DFT results

Compound & Space group & Method & Remark & DD-r²SCANH E$_g$(min. direct) − E$_g$(fundamental) [eV] \\
\hline
MgAl2O4 & Cmcm & DD-r2SCANH & - & 0.00 \\
calcium carbide & C2/m & DD-r2SCANH & - & 0.26 \\
ilmenite-type calcium metaplumbate & R$\bar{3}$ & DD-r2SCANH with spin-orbit coupling & - & 0.24 \\
Sc2Ti2O7 & C2/m & DD-r2SCANH & - & 0.13 \\
beryllium oxide & Fm$\bar{3}$m & DD-r2SCANH & - & 0.32 \\
Tm$_3$ScS$_6$ & Ia$\bar{3}$ & DD-r2SCANH & 4f levels left out & 0.00 \\
zircon-type lutetium phosphate & - & DD-r2SCANH with spin-orbit coupling & - & 0.00 \\
barium oxide & F$\bar{4}$3m & DD-r2SCANH with spin-orbit coupling & - & 1.36 \\
SrScSiBO6 & P21/c & DD-r2SCANH with spin-orbit coupling & - & 0.18 \\
yttrium oxide & P6$_3$/mmc & DD-r2SCANH with spin-orbit coupling & - & 0.00 \\
CuHgSbSe$_3$ & Cc & DD-r2SCANH with spin-orbit coupling & - & 0.23 \\
dicalcium silicate & I$\bar{4}$2d & DD-r2SCANH & - & 0.09 \\
sodium niobate & I4$_1$ & DD-r2SCANH with spin-orbit coupling & - & 0.05 \\
RhTaO$_4$ & I4$_1$md & DD-r2SCANH with spin-orbit coupling & - & 0.03 \\
bismuth oxide & P4$_2$ & DD-r2SCANH with spin-orbit coupling & - & 0.46 \\
Cs$_8$AuIn$_8$Ga$_3$ & R$\bar{3}$c & DD-r2SCANH with spin-orbit coupling & - & 0.06 \\
vaterite LuBO3 & C2/c & DD-r2SCANH with spin-orbit coupling & - & 0.08 \\
LiTlBr$_4$ & P2$_1$/c & DD-r2SCANH with spin-orbit coupling & - & 0.00 \\
aluminum orthoborate & C2/c & DD-r2SCANH & - & 0.24 \\
perovskite BaZrS3 & Pnma & DD-r2SCANH with spin-orbit coupling & - & 0.00 \\
Al$_3$VO$_7$ & R3m & DD-r2SCANH & - & 0.04 \\
Rb2PbSn & C2/c & DD-r2SCANH with spin-orbit coupling & - & 0.11 \\
aluminum nitride & R$\bar{3}$m & DD-r2SCANH & - & 0.17 \\
double perovskite Ba$_2$MgTeO$_6$ & - & DD-r2SCANH with spin-orbit coupling & - & 0.00 \\